First-principles data

[DFT-PBEsol] rhombohedral TiAl3O6 (space group R3): formation energy = -2.97 eV atom⁻¹
[DFT-PBE] trigonal HfZrNbN3 (space group P-3m1): formation energy = -1.48 eV atom⁻¹
[DFT-PBE] tetragonal RbCuTiN2 (space group P-4m2) (remark: doubtful: it includes the strain energy of another functional's geometry): formation energy = -0.55 eV atom⁻¹
[PBE+D3(BJ)] SbNbAs2Cl2 (space group P-6m2): formation energy = -0.24 eV atom⁻¹
[DFT-PBE] Hf2PdPtGeSi (space group Pmm2): formation energy = -0.86 eV atom⁻¹
[r2SCAN+D3(BJ)-ATM] hexagonal WRuO4 (space group P-6m2) (remark: doubtful): formation energy = -1.26 eV atom⁻¹
[DFT-r2SCAN] Ru4C3Si (space group R3): formation energy = 0.38 eV atom⁻¹
[DFT-PBE] monoclinic WMoO6 (space group P21) (remark: doubtful: it includes the strain energy of another functional's geometry): formation energy = -2.05 eV atom⁻¹
[PBE+D3(BJ)] tetragonal InBi (space group P4/nmm): formation energy = -0.01 eV atom⁻¹
[DFT-PBE] monoclinic MnGeSb2TeSe4 (space group Cm): formation energy = -0.20 eV atom⁻¹
[PET-MAD-S 1.6 (machine-learned potential)] trigonal MoTi2N3 (space group P-3m1): formation energy = -1.41 eV atom⁻¹
[DFT-PBEsol] rhombohedral Sc2CuO4 (space group R3m): formation energy = -2.60 eV atom⁻¹
[PBE+U] monoclinic Mg2Nb2VO8 (space group C2/c): formation energy = -2.96 eV atom⁻¹
[DFT-PBE] monoclinic Sr2TaSnO6 (space group C2/m): formation energy = -2.56 eV atom⁻¹
[DFT-PBEsol] tetragonal BaSr2Hf3O9 (space group P4/mmm): formation energy = -3.48 eV atom⁻¹
[DFT (LDA)] rhombohedral In2O3 (remark: doubtful: it includes the strain energy of another functional's geometry): formation energy = -1.87 eV atom⁻¹ [experiment: formation enthalpy -925.92 kJ/mol (α, 298 K)]
[DFT-r2SCAN] SnO2 (space group C2/c) (remark: doubtful: it includes the strain energy of another functional's geometry): formation energy = -1.56 eV atom⁻¹ [experiment: SnO2 (tetragonal, P42/mnm): formation enthalpy -577.6 kJ/mol, or -1.995 eV/atom (298.15 K)]
[DFT-PBEsol] antiperovskite Mn3GaC (space group Pm-3m), spins ferromagnetic: formation energy = -0.18 eV atom⁻¹
[DFT-PBEsol] orthorhombic CoRhNi2Cu2 (space group Pmm2): formation energy = 0.10 eV atom⁻¹
[DFT-PBEsol] monoclinic TiWGe2Si2 (space group C2): formation energy = -0.35 eV atom⁻¹
[PBE+U] TmGdFe2Ni8 (space group Pmm2): formation energy = -0.24 eV atom⁻¹
[DFT-r2SCAN] CoPdNi6 (space group P4/mmm): formation energy = 0.01 eV atom⁻¹
[AM05] trigonal WMoSe4 (space group P-3m1) (remark: doubtful: it includes the strain energy of another functional's geometry): formation energy = -0.64 eV atom⁻¹
[PET-OMAD-S (machine-learned potential)] Sn2Bi2Te5 (space group R3m) (remark: doubtful: it includes the strain energy of another functional's geometry): formation energy = -0.23 eV atom⁻¹
[DFT-PBEsol] SnSi3C (space group C2/m) (remark: doubtful: it includes the strain energy of another functional's geometry): formation energy = 0.37 eV atom⁻¹
[DFT-PBE] orthorhombic YIrC2 (space group Amm2): formation energy = -0.35 eV atom⁻¹
[DFT-r2SCAN] monoclinic In7GaAsSb7 (space group Cm): formation energy = -0.25 eV atom⁻¹
[PET-MAD-S 1.6+D3(BJ) (machine-learned potential)] triclinic Mg5Zn3Se6Te2 (space group P1), ordered P1 structure with 58% unlike-atom pairs: formation energy = -1.13 eV atom⁻¹
[optB86b-vdW] ZrW2N3 (space group I4/mmm): formation energy = -0.62 eV atom⁻¹
[DFT-PBE] orthorhombic Ta2O5 (space group Pbam) (remark: doubtful: it includes the strain energy of another functional's geometry): formation energy = -2.76 eV atom⁻¹ [experiment: Ta2O5 (β): formation enthalpy -489 kcal/mol (powder, 298.15 K, combustion bomb calorimetry)]
[DFT-r2SCAN] orthorhombic WO3 (space group Cmcm) (remark: doubtful: it includes the strain energy of another functional's geometry): formation energy = -2.31 eV atom⁻¹ [experiment: WO3 (P21/c): formation enthalpy -196.3 kcal/mol]
[PBE+D3(BJ)] orthorhombic LaNbN2Br2 (space group Pmm2): formation energy = -1.38 eV atom⁻¹